[DFT-r2SCAN] Ba₇Sr₂ in P6̄2m: nearest-neighbour Ba–Sr distance = 4.20 Å, closest Ba–Ba contact distance = 4.32 Å
[r2SCAN+rVV10] NiFeTe in P3̄m1: nearest-neighbour Ni–Fe distance = 2.45 Å, nearest-neighbour Ni–Te distance = 2.54 Å
[r2SCAN+rVV10] kagome metal CsTi₃Bi₅: nearest-neighbour Ti–Bi distance = 2.89 Å, closest Ti–Ti contact distance = 2.89 Å, nearest-neighbour Cs–Bi distance = 4.04 Å
[r2SCAN+rVV10] BePo in P63mc: nearest-neighbour Be–Po distance = 2.53 Å
[DFT-r2SCAN] MnRh₂Se₄ in Fd3̄m: nearest-neighbour Rh–Se distance = 2.50 Å, nearest-neighbour Mn–Se distance = 2.52 Å
[DFT-r2SCAN] La8CuZn2 in C2/m: nearest-neighbour La–Zn distance = 3.07 Å, nearest-neighbour La–Cu distance = 3.09 Å
[DFT-r2SCAN] Sr₂MnRh₄Ge₃ in P4̄m2: nearest-neighbour Rh–Ge distance = 2.48 Å, nearest-neighbour Mn–Rh distance = 2.52 Å, nearest-neighbour Sr–Rh distance = 3.25 Å
[DFT-r2SCAN] Ir₂NiSi in I4/mcm: nearest-neighbour Ir–Si distance = 2.35 Å, nearest-neighbour Ni–Si distance = 2.61 Å
[DFT-r2SCAN] Y2Mg3Zn2 in C2/m: closest Zn–Zn contact distance = 2.53 Å, nearest-neighbour Mg–Zn distance = 2.77 Å, nearest-neighbour Y–Zn distance = 3.01 Å
[DFT-r2SCAN] phase III Na₂SO₄: nearest-neighbour S–O distance = 1.47 Å, nearest-neighbour Na–O distance = 2.32 Å
[DFT-r2SCAN] La₂Mg₄RuPd in Amm2: nearest-neighbour La–Ru distance = 2.39 Å, nearest-neighbour Mg–Ru distance = 2.76 Å, nearest-neighbour Mg–Pd distance = 2.79 Å, nearest-neighbour La–Pd distance = 2.87 Å
[DFT-r2SCAN] MgPd₁₅In₄ in P4/mmm: nearest-neighbour Mg–Pd distance = 2.78 Å, closest Pd–Pd contact distance = 2.78 Å, nearest-neighbour Pd–In distance = 2.82 Å